Calculated properties

Li₆Ta₇ [R3̄m]
functional: N12
energy of formation: 0.5 eV/atom

AuInSc₂Se₄ [P2/m]
functional: PET-MAD-S 1.6 (machine-learned potential)
energy of formation: -1.1 eV/atom

AlMo₂N [P6₃/mmc]
functional: HSE06 hybrid DFT
remark: doubtful: it includes the strain energy of another functional's geometry
energy of formation: -0.2 eV/atom

Ir₂MgS₆ [Cmmm]
functional: DFT-LDA
remark: doubtful: it includes the strain energy of another functional's geometry
energy of formation: -0.4 eV/atom

Al₂Cu₂AgPt₃ [Pmmm]
functional: MACE-MPA-0 (machine-learned potential)
energy of formation: -0.5 eV/atom

Al₃Cu₂Gd [P6/mmm]
functional: DFT (PBEsol)
energy of formation: -0.4 eV/atom

indium telluride chloride [C2/m]
functional: r2SCAN+rVV10
energy of formation: -0.8 eV/atom

AlIn₂YAs₄ [I4/mmm]
functional: DFT (PBEsol)
energy of formation: -0.4 eV/atom

AuAgRhY₃Mg₃ [P6̄]
functional: DFT-LDA
remark: doubtful: it includes the strain energy of another functional's geometry
energy of formation: -0.6 eV/atom

Sn₂Co₄Mn₃ [P3̄m1]
functional: DFT (PBEsol)
energy of formation: 0.0 eV/atom

Rh2TiGe [Fm-3m]
functional: SevenNet-0 (machine-learned potential)
energy of formation: -0.8 eV/atom

In₃B₂SbAs₄ [Imm2]
functional: DFT (PBEsol)
energy of formation: 0.2 eV/atom

Ca₂Sr₂Sb₂Se [I4/mmm]
functional: rSCAN
energy of formation: -1.4 eV/atom

MnCo2Ni [P4/mmm]
functional: r2SCAN meta-GGA
remark: doubtful: it relaxed to a cell whose proportions differ from the given one's by over 8%
energy of formation: -0.1 eV/atom

Cr9Ir [C2/m]
functional: DFT (PBEsol)
remark: doubtful
energy of formation: 0.0 eV/atom

GaZn₂La₄ [R3̄m]
functional: r2SCAN meta-GGA
energy of formation: -0.3 eV/atom